Compound; System; Method; Remark; Initial-state O 1s binding energy relative to the average for oxygen in the defect-free film [eV]; Initial-state O 1s core-level binding energy shift relative to the same atom in the defect-free structure [eV]
a-InGaZnO4 at a low density of 5.24 g/cm³; "O atom (bonded to 1 In, 1 Ga and 1 Zn; to 1 In, 1 Ga and 2 Zn without the defect; 3.31 Å from the defect) at interstitial H (charge +1; as a hydroxyl; nearest metals In at 2.4 Å, In at 2.6 Å, Ga at 2.9 Å, Ga at 3.0 Å and Zn at 3.2 Å)"; r²SCAN; "not checked against measurements; a learned potential made the glass; without the cell's charged background, about 0.2 eV higher per unit of positive charge; with the core hole its sign may differ"; -0.25; -0.10